According to r²SCAN, monoclinic PbSn$_4$Te$_5$ [C2/m] has a volume of 32.9 Å³ per atom. According to G0W0+BSE, monoclinic La$_2$ScGaO$_6$ [C2/m] has a refractive index at 589 nm with excitons of 2.204. At the optB86b-vdW level, monoclinic Fe$_2$Pt$_3$Pd$_7$ [C2/m] shows a density of states within about 0.4 eV of the Fermi level of 1.103 states/eV per atom, a spin polarisation near the Fermi level of -26.09 % and a largest spin moment on one atom of 3.232 μB. At the SevenNet-0 (machine-learned potential) level, rhombohedral Nb$_2$Co$_3$Mo [R-3m] shows an energy of formation of -0.15 eV per atom.